Compound  Space group  System  Theory  Remark  Result
Rh2Al3  P-3m1  on the lattice of Pt2Al3  GGA-PBEsol  without LO-TO splitting  top optical phonon 324 cm-1
AlGaSb2  R3m  at 2 GPa  HSE12s  -  computed band gap 1.2 eV
cupric oxide  P4_2/mmc  +4.5% biaxial strain in the (100) plane  PET-MAD-S 1.6 (machine-learned potential)  -  energy relative to the unstrained cell 44.19 meV/atom; mean in-plane stress, positive in tension 14.26 GPa
Hf4SiC2S  P-6m2  -  HSE  -  energy of formation -1.2 eV/atom
KLi5F6  C2/m  -  r²SCAN  -  mean electron mass 0.75 m_e
CsRbCd2P2  P4mm  -  GGA-PBEsol  -  energy of formation -0.4 eV/atom
ZnCd2MgS4  R3m  -  HSE  -  lattice constant a 4.035 Å; lattice constant c 39.78 Å; density 3.931 g/cm³; mean distance to the nearest neighbour 2.446 Å
AlIn3O6  P-6m2  +0.8% uniaxial strain along [11-20]  HSE  -  mean transverse strain -0.299 %